Calculated properties

weberite-type Dy3TaO7 [C222_1, No. 20] by DFT-r2SCAN (remark: signs depend on the cell's orientation) -> ionic contribution to the clamped EO tensor element r41 0.66 pm/V, ionic contribution to the clamped EO tensor element r63 -0.51 pm/V, ionic contribution to the clamped EO tensor element r52 0.03 pm/V
perovskite BiInO3 [Pna2_1, No. 33] by DFT-r2SCAN (remark: signs depend on the cell's orientation) -> ionic contribution to the clamped EO tensor element r33 8.27 pm/V, ionic contribution to the clamped EO tensor element r13 2.12 pm/V, ionic contribution to the clamped EO tensor element r51 2.00 pm/V, ionic contribution to the clamped EO tensor element r23 1.97 pm/V, ionic contribution to the clamped EO tensor element r42 -0.46 pm/V